Compound	Case	Functional	Remark	Absolute height of the 1st of 3 peaks in the oxygen K-edge absorption spectrum [Mb]	σ_peak (O K-edge, 2nd of 3 peaks) [Mb]	O K-edge NEXAFS cross section at the 3rd of 3 maxima [Mb]
Ga₂O₃ (amorphous)	O atom (neighbours Ga at 1.87 Å (which has 4 O), Ga at 1.97 Å (5 O), Ga at 1.99 Å (5 O)), defect-free quenched configuration #1, spectral broadening 1 eV, measured ZnO peak used as the energy calibration standard	r2SCAN with half a core hole	not checked against measurements; a learned potential made the glass	1.18	0.75	1.06
a-InGaZnO₄ (cooling rate 3 K/ps)	O atom (neighbours In at 2.08 Å (which has 5 O), In at 2.10 Å (4 O), In at 2.17 Å (6 O); 2.85 Å from the defect) at an O vacancy (charge 0; the missing O was bonded to 1 In, 1 Ga and 2 Zn; nearest metals Ga at 1.7 Å, Zn at 1.7 Å, In at 2.6 Å, Zn at 2.8 Å and Ga at 3.7 Å), 1 eV smearing, energy calibration from the experimental ZnO peak position	r2SCAN with half a core hole	not checked against measurements; a learned potential made the glass	1.13	0.87	0.50
amorphous indium-gallium oxide (2:1 In:Ga)	O atom (neighbours Ga at 1.94 Å (which has 5 O), Ga at 2.09 Å (5 O), In at 2.17 Å (6 O), In at 2.22 Å (5 O)), defect-free quenched configuration #1, spectral broadening 1 eV, measured ZnO peak used as the energy calibration standard	LAK with a full core hole on r2SCAN geometries	not checked against measurements; a learned potential made the glass	1.42	0.66	0.74